Calculated properties

[PBE] zinc-blende InP (F-43m), +2.4% biaxial strain in the (001) plane, other dimensions held: orientationally averaged effective hole mass (harmonic average) = 0.076 m0 [lab value: unstrained InP (sphalerite, F-43m): hole mass = 0.4 m_e]
[PBE] rhombohedral HfSiC₂ (R3m): theoretical band gap = 1.25 eV
[PET-OMat-S (machine-learned potential)] orthorhombic GeSi₂O₆ (C222), (100) in-plane biaxial strain of +1%: total energy per atom referenced to zero strain = 1.548 meV atom⁻¹, average of the two in-plane principal stresses (tension taken as positive) = 1.656 GPa
[LDA] cubic ScN (Fm3̄m), at the lattice parameters of TiN: νH = 0.263, longitudinal acoustic velocity (polycrystalline average) = 12.11 km/s, polycrystalline shear wave velocity = 6.869 km/s, ΘD (elastic) = 1090 K [lab value: unstrained ScN (Fm-3m): Debye temperature = 721 K]
[PBEsol] orthorhombic PbZn₂SeTe₂ (Imm2) (remark: doubtful): me* = 0.25 m0
[PBE] orthorhombic LiBiTi₂O₆ (Pmm2) (remark: without LO-TO splitting): highest Γ-point phonon frequency = 790 cm^-1
[r²SCAN] tetragonal PbCaCu₂Se₄ (P4/mmm): N(E) within ~0.2 eV of EF = 0.299 states/eV per atom
[HSE06] trigonal Ge₅Si (P3m1), (0001) in-plane biaxial strain of -1%: theoretical band gap = 0.89 eV
[rev-vdW-DF2] ScGe2SbTe5 (P3m1): average volume per atom = 29.1 Å³ per atom
[GFN1-xTB (tight binding)] ordered W₀.₅Mo₀.₅S₂, atomically thin sheet, +1.6% uniaxial strain along the shortest lattice vector: lowest zone-center optical phonon frequency (negative if imaginary) = 113.7 cm^-1
[PBEsol] cubic Ba₂TiRuO₆ (Fm3̄m) (remark: doubtful: the cells may be in different spin or electronic states, so their differences needn't come from the stated change): N(E) within ~0.2 eV of EF = 0.635 states/eV per atom
[PBEsol] trigonal LuInGa₂O₆ (P3̄m1), (0001) in-plane biaxial strain of -3%: cell length a = 3.271 angstrom, c-axis length = 12.19 angstrom, mass density = 7.718 g/cm3, avg. NN distance rNN = 1.978 angstrom, shortest Lu nearest-neighbour distance = 2.171 angstrom, longest Lu bond length in the first coordination shell = 2.171 angstrom
[PBE] cubic YN (Fm3̄m), at the lattice parameters of ScN: avg. NN distance rNN = 2.259 angstrom, average distance from the Y site to its 6 nearest neighbors = 2.259 angstrom
[SCAN] orthorhombic KBiHf₂O₆ (Pmm2), -3% [010] uniaxial strain: average volume per atom = 13.7 Å³ per atom
[PBE] LiLaBi2O7 (I-4m2), +1.8% shear strain between [100] and [001]: theoretical band gap = 0.00 eV
[PBEsol] monoclinic TaWGe₂Si₂ (C2): formation energy = -0.22 eV per atom